Simulation summary

When the complex formed by a Be-for-B substitution and a C-for-N substitution in h-BN (at the measured lattice, charge +1, spin 1/2, about Cs symmetry, nucleus: N with 3 B at 1.44 to 1.45 Å, 2.48 Å from the atom with the most spin, mean of 2 alike) is calculated with r2SCAN on HSE06 geometries (remark: in a test radical the isotropic part was over 25% off the all-electron value), the ¹⁴N isotropic hyperfine coupling constant is 4.06 MHz and the dipolar hyperfine coupling T of ¹⁴N (A∥ = A_iso + 2T) is 1.63 MHz.
We ran DFT-HSE06 on N on O's site next to N on O's site in α-quartz GeO2 [P3121] (charge -1, spin 1/2, about C1 symmetry, nucleus: N with 2 Ge at 1.75 Å, part of the defect, 2.83 Å from the atom with the most spin) (remark: this charge is never the stable one) and found that its ¹⁴N isotropic hyperfine coupling constant is 44.0 MHz, its dipolar hyperfine coupling T of ¹⁴N (A∥ = A_iso + 2T) is 4.48 MHz, its ¹⁴N nuclear quadrupole coupling constant is -3.65 MHz, its η is 0.41, its Voronoi spin population of the atom is 0.099 electrons and its Ns↑ − Ns↓ in the atom's PAW sphere is 0.016 electrons.
When the complex formed by a Hf-for-Si substitution and an O-for-N substitution in beta-Si3N4 (charge 0, spin 1/2, on the N site with 3 Si at a mean 1.73 Å, about Cs symmetry, nucleus: N with 3 Si at 1.73 to 1.75 Å, 3.21 Å from the atom with the most spin) is calculated with DFT-HSE06 (remark: this charge is never the stable one), the ¹⁴N isotropic hyperfine coupling constant is 20.0 MHz, the dipolar hyperfine coupling T of ¹⁴N (A∥ = A_iso + 2T) is 1.20 MHz, the ¹⁴N nuclear quadrupole coupling constant is -2.18 MHz, the η is 0.25, the Voronoi spin population of the atom is 0.044 electrons and the Ns↑ − Ns↓ in the atom's PAW sphere is 0.006 electrons.
We ran DD-PBE0 on HSE06 geometries on the complex formed by a S-for-N substitution and a Ti-for-Al substitution in wurtzite AlN [P63mc] (charge +1, spin 1/2, about Cs symmetry, nucleus: N with 3 Al at 1.88 to 1.91 Å and 1 Ti at 1.91 Å, 1.91 Å from the atom with the most spin) and found that its ¹⁴N isotropic hyperfine coupling constant is -2.88 MHz, its dipolar hyperfine coupling T of ¹⁴N (A∥ = A_iso + 2T) is 0.26 MHz, its ¹⁴N nuclear quadrupole coupling constant is -1.22 MHz and its Voronoi spin population of the atom is -0.011 electrons.
When the complex formed by a N-for-O substitution and a Zr-for-Al substitution in α-Al2O3 [R-3c] (charge -1, spin 1/2, about C1 symmetry, nucleus: N with 3 Al at 1.83 to 1.92 Å and 1 Zr at 2.06 Å, part of the defect, 2.06 Å from the atom with the most spin) is calculated with DFT-HSE06, the ¹⁴N isotropic hyperfine coupling constant is -1.54 MHz, the dipolar hyperfine coupling T of ¹⁴N (A∥ = A_iso + 2T) is 0.26 MHz, the ¹⁴N nuclear quadrupole coupling constant is -1.35 MHz, the η is 0.32, the Voronoi spin population of the atom is -0.004 electrons and the Ns↑ − Ns↓ in the atom's PAW sphere is -0.001 electrons.
When the complex formed by a Mn-for-Ga substitution and a F interstitial in wurtzite GaN (charge +2, spin 1/2, about Cs symmetry, nucleus: N with 1 Mn at 1.56 Å and 1 Ga at 2.03 Å, 1.56 Å from the atom with the most spin) is calculated with PBEsol on HSE06 geometries (remark: may be spin-contaminated), the ¹⁴N isotropic hyperfine coupling constant is -4.83 MHz, the dipolar hyperfine coupling T of ¹⁴N (A∥ = A_iso + 2T) is -5.87 MHz, the ¹⁴N nuclear quadrupole coupling constant is 3.54 MHz and the Voronoi spin population of the atom is -0.067 electrons.
We ran DD-PBE0 on HSE06 geometries on the complex formed by a N-for-O substitution and a Nb-for-Hf substitution in monoclinic HfO2 [P21/c] (charge +1, spin 1/2, on the O site with 3 Hf at a mean 2.08 Å, about C1 symmetry, nucleus: N with 1 Nb at 2.01 Å and 2 Hf at 2.17 to 2.23 Å, part of the defect and with the most spin) (remark: this charge is never the stable one) and found that its ¹⁴N isotropic hyperfine coupling constant is 18.1 MHz, its dipolar hyperfine coupling T of ¹⁴N (A∥ = A_iso + 2T) is 36.0 MHz, its ¹⁴N nuclear quadrupole coupling constant is 6.09 MHz and its Voronoi spin population of the atom is 0.827 electrons.
We ran r2SCAN on HSE06 geometries on the complex formed by a N-for-O substitution and a N-for-O substitution in monoclinic ZrO2 [P21/c] (charge -1, spin 1/2, on the O site with 4 Zr at a mean 2.21 Å and the O site with 4 Zr at a mean 2.21 Å, about Ci symmetry, nucleus: N with 4 Zr at 2.12 to 2.27 Å, part of the defect and with the most spin, mean of 2 alike) (remark: this charge is never the stable one; in a test radical the isotropic part was over 25% off the all-electron value) and found that its ¹⁴N isotropic hyperfine coupling constant is 26.7 MHz and its dipolar hyperfine coupling T of ¹⁴N (A∥ = A_iso + 2T) is 20.1 MHz.
When the complex formed by an Al-for-Si substitution and a B-for-Si substitution in sinoite (Si2N2O) (charge 0, spin 1, about C1 symmetry, nucleus: N with 1 B at 1.58 Å, 1 Si at 1.77 Å and 1 Al at 1.93 Å, with the most spin) is calculated with DD-PBE0 on HSE06 geometries, the ¹⁴N isotropic hyperfine coupling constant is 14.7 MHz, the dipolar hyperfine coupling T of ¹⁴N (A∥ = A_iso + 2T) is 20.0 MHz, the ¹⁴N nuclear quadrupole coupling constant is 4.85 MHz and the Voronoi spin population of the atom is 0.855 electrons.
We ran DD-PBE0 on HSE06 geometries on the complex formed by a N-for-O substitution and an In vacancy in InGaZnO4 [P2/m] (Ga and Zn ordered in rows, charge -1, spin 1/2, on the In site with 6 O at a mean 2.19 Å and the O site with 1 Ga and 3 In at a mean 2.15 Å, about C1 symmetry, nucleus: N with 1 O at 1.35 Å, 1 Ga at 2.00 Å and 1 In at 2.23 Å, part of the defect and with the most spin) (remark: this charge is never the stable one) and found that its ¹⁴N isotropic hyperfine coupling constant is 35.6 MHz, its dipolar hyperfine coupling T of ¹⁴N (A∥ = A_iso + 2T) is 35.9 MHz and its Voronoi spin population of the atom is 0.697 electrons.
When the complex formed by a N-for-As substitution and a Si-for-Ga substitution in zinc blende GaAs [F-43m] (charge 0, spin 1/2, about Cs symmetry, nucleus: N with 1 Si at 1.83 Å and 3 Ga at 2.14 to 2.16 Å, part of the defect, 1.83 Å from the atom with the most spin) is calculated with r2SCAN on HSE06 geometries (remark: this charge is never the stable one; probably depends on the cell's size; in a test radical the isotropic part was over 25% off the all-electron value), the ¹⁴N isotropic hyperfine coupling constant is 157 MHz and the dipolar hyperfine coupling T of ¹⁴N (A∥ = A_iso + 2T) is 0.40 MHz.
When the complex formed by a N-for-O substitution and a N-for-O substitution in hexagonal La2O3 (charge +2, spin 1, on the O site with 6 La at a mean 2.73 Å and the O site with 4 La at a mean 2.39 Å, about Cs symmetry, nucleus: N with 1 N at 1.26 Å and 6 La at 2.69 to 3.08 Å, part of the defect and with the most spin) is calculated with DD-PBE0 on HSE06 geometries, the ¹⁴N isotropic hyperfine coupling constant is 7.65 MHz, the dipolar hyperfine coupling T of ¹⁴N (A∥ = A_iso + 2T) is -10.6 MHz, the ¹⁴N nuclear quadrupole coupling constant is 0.20 MHz and the Voronoi spin population of the atom is 0.841 electrons.
We ran PBEsol on HSE06 geometries on C on Si's site next to N on C's site in 3C-SiC [F-43m] (3C polytype, charge 0, spin 1/2, about C3v symmetry, nucleus: N with 3 Si at 1.77 Å, part of the defect, 2.72 Å from the atom with the most spin) and found that its ¹⁴N isotropic hyperfine coupling constant is 14.4 MHz, its dipolar hyperfine coupling T of ¹⁴N (A∥ = A_iso + 2T) is 0.28 MHz, its ¹⁴N nuclear quadrupole coupling constant is -2.19 MHz and its Voronoi spin population of the atom is 0.011 electrons.